Simulation summary

OH-terminated α-cristobalite SiO2(101) with 4.9 single Si-OH groups per nm², band of the antisymmetric C-H stretch of CH3 bonded to Al (4 modes per cell) at the reacting site after the step O-SiMe3* + AlMe3 → O-AlMe2* + SiMe4 (earlier: SiMe3(NMe2) binds at O-H and loses NMe2 as HNMe2), in-plane cell area of 1.6 nm² by PBEsol (remark: such values missed their lab check in r2SCAN+rVV10; the product may have lower forms) -> intensity-weighted average harmonic wavenumber 3005 cm-1
clean Mo(110), band of the C-H stretch of CH3 bonded to N (the lower in wavenumber of 2 such; 2 modes per cell) at the reacting site before the step NMe2* → MeN=CH2* + H* (earlier: NMe2 is adsorbed alone), in-plane cell area of 1.1 nm² by r2SCAN+rVV10 (remark: not checked against measurements) -> integrated IR absorption intensity per cell, polarised along the surface normal 13 km/mol
amorphous Y2Si2O7, one Ne atom, at one cell's bottleneck, in a ring of 2 Y, 2 Si and 4 O atoms, centred 1.51 Å from the nearest atom of the undisturbed glass, closest contact Ne to O 2.22 Å by r2SCAN+rVV10 (remark: a learned potential made the glass; bonds of the glass change) -> hopping distance for the barrier crossing 5.6 Å, max. net displacement of a matrix atom in the diffusion jump 0.3 Å, diffusion barrier of that individual hop from its less stable site, with coarser settings 1.50 eV, single-jump E_a from the more stable side (coarser settings) 1.77 eV
gaseous Co(CO)2(NO)(CNMe), name: dicarbonyl(methyl isocyanide)(nitrosyl)cobalt by G0W0@ωB97X-D3(BJ)//ωB97X-D3(BJ) (remark: not checked against measurements; spin-contaminated) -> ionisation energy of occupied level 19, counted from the highest, degenerate levels grouped 18.7 eV, ionisation energy of occupied level 20, counted from the highest, degenerate levels grouped 18.9 eV, ionisation energy of occupied level 21, counted from the highest, degenerate levels grouped 19.0 eV, ionisation energy of occupied level 22, counted from the highest, degenerate levels grouped 20.2 eV, ionisation energy of occupied level 23, counted from the highest, degenerate levels grouped 21.7 eV, ionisation energy of occupied level 24, counted from the highest, degenerate levels grouped 25.5 eV
single Al adatom at a close-packed step on the Ni(100) surface by RPBE -> step-foot site energy referenced to the terrace -0.489 eV
F⁻-induced Si–C bond rupture in SiF3-C(SiH3)3 (a molecular model of SiC or SiCO) in aqueous media, explicit solvation by 3 further H2O, 1 mol dm⁻³ etchant, by an associative mechanism by ωB97M-V/SMD//B3LYP-D4 (remark: this method missed its lab check; no saddle was found, so a constrained structure stands in for it; in ωB97M-V/SMD it lies below a neighboring minimum, so is no barrier from that side) -> relative Gibbs energy of TS1 (Si-F formation, 25 °C, separated reactants taken as zero) 36.9 kJ mol⁻¹
amorphous La2Si2O7, reaction La-O + H2S → La-SH + H-O of one molecule with one La-O bond, at one 2.43 Å bond picked as typical, with the attacked La bonded to 6 O, and the leaving O to 1 Si and 2 La at angles of 116° and 136° to the bond by r2SCAN+rVV10 (remark: barely checked against measurements; a learned potential made the glass; other bonds change too; probably about 0.2 eV too low, to judge by coupled cluster on molecules; the search is unsure in glasses with a metal; the attacked bond doesn't fully break; a higher saddle may lie on the way) -> reaction barrier measured from the free molecule and the empty glass 1.37 eV, ΔE‡ relative to the molecule's lowest minimum beside the bond 0.64 eV
reaction [MoO(OH)3(H2O)] + H4SiO4 ⇌ [MoO(H3SiO4)(OH)2(H2O)2] in aqueous solution, ligand, in any protonation state: silicate by PBE0-D3(BJ)/SMD//B3LYP-D4 with no outer waters (remark: not checked against measurements, and ωB97M-V/SMD's mean absolute error on binding constants is 9.3 log units) -> log_10 K (25 °C) -0.3